DFT results

| compound | case | functional | remark | ΔΔE_TS (covered − clean, each vs. gas phase) [eV] |
|---|---|---|---|---|
| reaction Rh(acac)(cod)* → Rh(cyclo[CH2CH2CHCHCH2CHCHCH])(acac)* + H* on Rh(211) precovered with 1.1 acac per nm² | 1.78 nm² cell, acac: acetylacetonate, cod: 1,5-cyclooctadiene | optB88-vdW//rev-vdW-DF2 | the same calculation in rev-vdW-DF2 missed its lab check on clean surfaces' barriers; the clean surface was searched harder than the layer | -0.02 |
| the reaction CH3CH2OH* → CH3CHOH* + H* on Ru(0001) precovered with 1.9 (Cp) per nm² | 1.59 nm² cell | optB88-vdW//rev-vdW-DF2 | the same calculation in rev-vdW-DF2 missed its lab check on clean surfaces' barriers; the clean surface's cell may differ in width | 0.21 |
| decomposition of adsorbed TiBr4 to adsorbed TiBr3 and adsorbed Br on aluminum-terminated Al3Ti(110) with 17.1 preadsorbed aluminum atoms per square nanometer | slab area 1.4 × 10⁻¹⁴ cm² per cell | optB88-vdW//rev-vdW-DF2 | the same calculation in rev-vdW-DF2 missed its lab check on clean surfaces' barriers; DFT didn't follow the whole path; it binds differently on the clean surface; the clean surface's value is doubtful | 1.29 |
| reaction Ir(C2H4)2(acac)* → Ir(C2H4)(acac)* + C2H4* on Ir(111) precovered with 23.0 B per nm² | 1.61 nm² cell, acac: acetylacetonate | r²SCAN+rVV10//rev-vdW-DF2 | the same calculation in rev-vdW-DF2 missed its lab check on clean surfaces' barriers; the layer has a lower arrangement that the search missed; the search may have missed a lower arrangement of the layer; DFT didn't follow the whole path; the clean surface's value is doubtful; it binds differently on the clean surface | 0.84 |
| cleavage of AlCl3* into AlCl2* and Cl* on CoAl(110) with Al/Co termination and 6.6 preadsorbed Cl per nm² | slab area 0.91 × 10⁻¹⁴ cm² per cell | RPBE//rev-vdW-DF2 | the saddle has no imaginary mode on a rigid slab; the layer rearranges into a higher form than its reference, and a lower one may exist | 1.75 |
| reaction MoHCp(CO)3* → MoCp(CO)3* + H* on Mo(110) precovered with 1.7 (Cp) per nm² | slab area 1.75 × 10⁻¹⁴ cm² per cell | optB88-vdW//rev-vdW-DF2 | the same calculation in rev-vdW-DF2 missed its lab check on clean surfaces' barriers; the clean surface's value is doubtful | -0.20 |
| the reaction AlH(CH3)2* → Al(CH3)2* + H* on Al-terminated RuAl(100) precovered with 11.2 CO per nm² | 1.07 nm² cell | optB88-vdW//rev-vdW-DF2 | the same calculation in rev-vdW-DF2 missed its lab check on clean surfaces' barriers; the surface itself rearranges; the layer rearranges into a higher form than its reference, and a lower one may exist; it binds differently on the clean surface | 2.41 |
| SiHCl3(ads) → SiHCl2(ads) + Cl(ads) on Si-terminated CoSi2(111), iPr-dad-precovered at 0.7 nm⁻² | 1.49 nm² cell, iPr-dad: 1,4-diisopropyl-1,4-diazabutadiene | RPBE//rev-vdW-DF2 | the clean surface's cell may differ in width | -0.26 |